[LDA] 1T-TiSe2 (P-3m1), P substituting for Se, 12.5% P: mean density of states in a window of roughly ±0.4 eV centred on EF = 0.314 states/eV per atom
[PET-MAD-S 1.6 (machine-learned potential)] ZrHfBr5Cl (Cm, #8) (remark: doubtful: it includes the strain energy of another functional's geometry): formation energy from the elements = -1.75 eV atom⁻¹